Calculated properties

Crystal, Symmetry, Theory, Enthalpy of formation [eV atom⁻¹]
La₂TeI₂, No. 164, r²SCAN+rVV10, -1.73